At the PBE level, the (11-20) surface of Y2ScGaN4 [R3m] (4.9 Å film) shows an ionization energy of 3.3 eV.